DFT results

- diamond (C): GGA-PBE elastic stiffness constant C33 1051 GPa, elastic stiffness constant C44 558 GPa, elastic stiffness constant C66 558 GPa; vs experiment: C44 578 GPa (diamond, single crystal, 298 K)